Computed values

GaGeAsSe [#156] / r2SCAN+rVV10 / first-neighbor distance r(Ga–Ge): 2.42 Å / first-neighbor distance r(Ge–As): 2.45 Å / first-neighbor distance r(Ga–Se): 2.46 Å